Simulation summary

Crystal  Symmetry  Case  Functional  Result
AlNi2Pt  I-4m2, no. 119  -  HSE06  atomic volume 12.7 Å³ per atom
Cd3ZnS4  P-43m  -  LDA  atomic volume 22.4 Å³ per atom
Ag2GeSeTe2  Cmc21  -  HSE06  calculated Eg 0.57 eV
PbSe2  Pa-3, no. 205  -  PBEsol  atomic volume 30.4 Å³ per atom
CdCl6K2Sr  Fm-3m, no. 225  -  MACE-MPA-0 (machine-learned potential)  ΔEf -1.92 eV atom⁻¹
AuInI4  I-4  -  HSE06  ΔEf -0.53 eV atom⁻¹
In5Sb3Te3  Pmm2  -  r2SCAN  mass per unit volume 5.437 g/cm^3; mean distance to the closest neighbouring atom 2.802 Å; a-axis length 4.557 Å; lattice parameter b 13.65 Å; cell length c 6.490 Å; mean distance between the Te site and its first-shell neighbors 2.837 Å
Co5Nb  F-43m, no. 216  at p = 6 GPa  PBEsol+DMFT  calculated Eg 0.00 eV
Na3AuSe2  R-3c  -  PET-OMat-S (machine-learned potential)  second-order elastic constant C44 9.76 GPa; Poisson's ratio νH in the Hill approximation 0.289; speed of sound (longitudinal, polycrystalline) 2.961 km/s; polycrystalline transverse sound velocity 1.611 km/s; elastic-constant Debye temperature TD 178.9 K
AlLa2Si2  Immm, no. 71  -  HSE06  density of states N(E) averaged over approximately EF ± 0.2 eV 0.521 states/eV per atom
In2Al2PAs3  P-4m2  +1% biaxial strain in the (110) plane  HSE06  atomic volume 25.1 Å³ per atom
Zr3NiO  Cmcm  +0.75% biaxial strain in the (010) plane  r2SCAN  maximum first-shell O–neighbour separation r_max 2.327 Å; ε⊥ (normal to the (010) plane) -0.615 %